- orthorhombic BaSrCdP2 [Cmc2_1]: DFT (PBEsol) (remark: doubtful) CBM effective mass 0.19 m_0
- Na2SeS [P63mc]: DFT (PBEsol) CBM effective mass 0.34 m_0
- orthorhombic MgPb2Sn2Te5 [Imm2]: TM (remark: doubtful: the gap is so narrow that the bands may be inverted) CBM effective mass 0.22 m_0
- rhombohedral Sr4GeSn [R-3m]: DFT-LDA (remark: doubtful: the gap is so narrow that the bands may be inverted) CBM effective mass 0.52 m_0
- SiSbH [P3m1]: r2SCAN+D3(BJ) CBM effective mass 0.26 m_0
- PbZnS2 [Pmn21]: r2SCAN+SOC CBM effective mass 0.57 m_0
- orthorhombic InGa3Al2N6 [Pmm2]: DFT-LDA CBM effective mass 0.21 m_0
- trigonal CsGeSbI6 [P312]: DFT (PBEsol) CBM effective mass 0.52 m_0